First-principles data

formula & symmetry & method & result \\
\hline
Mn$_{5}$Co$_{6}$Sb & Immm & r2SCAN & bulk modulus 196 GPa \\
Tl$_{2}$TiSb$_{2}$Se$_{6}$ & C2/m & r2SCAN+rVV10 & Sb 5s-band center vs. VBM (occupied states) -8.67 eV; per-atom electron population of the occupied Sb(5p) states 2.4; per-atom electron population of the occupied Se(4p) states 4.5; Se 4p-band center vs. VBM (occupied states) -3.01 eV \\
C$_{8}$H$_{12}$CuN$_{6}$O$_{8}$ & P2$_{1}$/c & r2SCAN+rVV10 & average QTAIM charge of Cu 1.24 e; average QTAIM charge of C 0.57 e; average QTAIM charge of O -0.75 e; average QTAIM charge of N -0.59 e; average QTAIM charge of H 0.31 e \\
Pt$_{4}$CuZn$_{5}$ & P4/mmm & r2SCAN & plasma frequency ω$_{p}$ 6.71 eV; rms Fermi velocity ⟨v_F²⟩^(1/2) 10.0 ×10⁵ m/s; figure of merit ρ$_{0λ}$ 11.9 ×10⁻¹⁶ Ω m²; lowest Drude plasma frequency 6.23 eV; largest intraband plasma frequency 7.57 eV; best-axis ρλ 10.4 ×10⁻¹⁶ Ω m² \\